DFT results

Compound & Symmetry & Theory & Bulk modulus [GPa] \\
\hline
TiSiC$_{2}$ & P3m1 & MACE-MPA-0 (machine-learned potential) & 162 \\
Sc$_{2}$BiNiO$_{6}$ & R3 & MACE-MPA-0 (machine-learned potential) & 153 \\